Calculated properties

DD-r2SCANH with spin-orbit coupling gives Nb2P2Rb2S11 (P2_1/m) a DD-r2SCANH minimum direct gap minus fundamental gap of 0.00 eV.